DFT results

| crystal | case | theory | remark | ionisation energy (polarization's positive face) [eV] | ionisation energy (polarization's negative face) [eV] | electron affinity (polarization's positive face) [eV] | electron affinity (polarization's negative face) [eV] | calculated band gap (counting any surface states) [eV] |
|---|---|---|---|---|---|---|---|---|
| free-standing (101) slab of polar orthorhombic (Pca21) Hf₀.₅Zr₀.₅O₂ with 8 cation layers | c as the polar axis, Hf layers alternating with Zr layers, each surface carrying 3 adsorbed HF per 37 Å² | r²SCAN+rVV10 | not checked against measurements; it may have no barrier to the lower form; sensitive to the arrangement of H; only metastable; the k-mesh can miss a band edge | 5.38 | 7.87 | 2.08 | 4.57 | 3.30 |